[r²SCAN+rVV10+SOC] monoclinic TaTi2S2Se4 (Cm): density of states within about 0.2 eV of the Fermi level = 0.422 states/eV per atom